formula  symmetry  method  result
LaRhAuSi2  I-4m2, #119  r²SCAN  Vzz(La) -0.56 ×10²¹ V/m²; La NQCC (absolute value) 2.78 MHz; maximum lanthanum nuclear quadrupole resonance (NQR) frequency 0.596 MHz
AmPd2Au3  P6/mmm, #191  r²SCAN  Vzz(Au) -23.7 ×10²¹ V/m²; η of the EFG at Au 0.93
Ni2RhPt  P4/mmm, #123  r²SCAN  Vzz(Pt) 8.92 ×10²¹ V/m²; η of the EFG at Pt 0.00
Rh2Pt2Zn  C2/m, #12  r²SCAN  Vzz(Pt) 2.12 ×10²¹ V/m²; η of the EFG at Pt 0.34
CrMn2Ir  P4/mmm  r²SCAN  Vzz(Ir) 12.5 ×10²¹ V/m²; η of the EFG at Ir 0.00; Ir NQCC (absolute value) 246 MHz; maximum iridium nuclear quadrupole resonance (NQR) frequency 123 MHz
Pd5Pt4Al4  I4/m, #87  r²SCAN  Vzz(Pt) 3.49 ×10²¹ V/m²; η of the EFG at Pt 0.40
La3Ir2Zn9  Immm, #71  r²SCAN  Vzz(Ir) 25.9 ×10²¹ V/m²; η of the EFG at Ir 0.81; Ir NQCC (absolute value) 510 MHz; maximum iridium nuclear quadrupole resonance (NQR) frequency 282 MHz
CsCrOsO6  P312, #149  r²SCAN  Vzz(Os) 8.11 ×10²¹ V/m²; η of the EFG at Os 0.26; Os NQCC (absolute value) 169 MHz; maximum osmium nuclear quadrupole resonance (NQR) frequency 85.3 MHz
La3AuC  P21/m  r²SCAN  Vzz(Au) -22.7 ×10²¹ V/m²; η of the EFG at Au 0.54; Au NQCC (absolute value) 301 MHz; maximum gold nuclear quadrupole resonance (NQR) frequency 157 MHz
Mg2AuAlSe4  I-42m  r²SCAN+rVV10  Vzz(Au) 7.85 ×10²¹ V/m²; η of the EFG at Au 0.00
CaMg2Au  Cmcm  r²SCAN  Vzz(Au) -11.7 ×10²¹ V/m²; η of the EFG at Au 0.89; Au NQCC (absolute value) 154 MHz; maximum gold nuclear quadrupole resonance (NQR) frequency 86.7 MHz
CoPt2Sn4  R-3m, #166  r²SCAN  Vzz(Pt) -7.89 ×10²¹ V/m²; η of the EFG at Pt 0.15
SrCu2Au3  P6/mmm, #191  r²SCAN  Vzz(Au) -20.4 ×10²¹ V/m²; η of the EFG at Au 0.89; Au NQCC (absolute value) 269 MHz; maximum gold nuclear quadrupole resonance (NQR) frequency 151 MHz
Pd2AuAl3  P4/mmm, #123  r²SCAN  Vzz(Au) -3.80 ×10²¹ V/m²; η of the EFG at Au 0.00
Nb12IrGa3  Pmmm  r²SCAN  Vzz(Ir) 0.93 ×10²¹ V/m²; η of the EFG at Ir 0.83; Ir NQCC (absolute value) 18.4 MHz; maximum iridium nuclear quadrupole resonance (NQR) frequency 10.2 MHz
Y5Pt  C2/m, #12  r²SCAN  Vzz(Pt) -16.6 ×10²¹ V/m²; η of the EFG at Pt 0.07
CsRbRe2O8  R-3m, #166  r²SCAN  Vzz(Re) -0.087 ×10²¹ V/m²; η of the EFG at Re 0.00; Re NQCC (absolute value) 4.06 MHz; maximum rhenium nuclear quadrupole resonance (NQR) frequency 1.22 MHz
HfAu6Zn6  P6/mmm, #191  r²SCAN  Vzz(Hf) 7.09 ×10²¹ V/m²; Hf NQCC (absolute value) 578 MHz; maximum hafnium nuclear quadrupole resonance (NQR) frequency 124 MHz
AuZn2  Cmcm  r²SCAN  Vzz(Au) -11.2 ×10²¹ V/m²; η of the EFG at Au 0.43; Au NQCC (absolute value) 149 MHz; maximum gold nuclear quadrupole resonance (NQR) frequency 76.6 MHz
TaVPt2  P4/mmm  r²SCAN  Vzz(Ta) -1.14 ×10²¹ V/m²; η of the EFG at Ta 0.00; Ta NQCC (absolute value) 87.4 MHz; maximum tantalum nuclear quadrupole resonance (NQR) frequency 18.7 MHz
Ag8Au2Zn3  P-1, #2  r²SCAN  Vzz(Au) 8.18 ×10²¹ V/m²; η of the EFG at Au 0.67; Au NQCC (absolute value) 108 MHz; maximum gold nuclear quadrupole resonance (NQR) frequency 58.0 MHz
Ba8Zn2In3  P2/m, #10  r²SCAN  Vzz(Zn) -3.09 ×10²¹ V/m²; η of the EFG at Zn 0.68; Zn NQCC (absolute value) 9.12 MHz; maximum zinc nuclear quadrupole resonance (NQR) frequency 2.55 MHz
YPt2Ag  P4/mmm, #123  r²SCAN  Vzz(Pt) 16.8 ×10²¹ V/m²; η of the EFG at Pt 0.83
CuAuZn4  C2/m, #12  r²SCAN  Vzz(Au) -3.05 ×10²¹ V/m²; η of the EFG at Au 0.67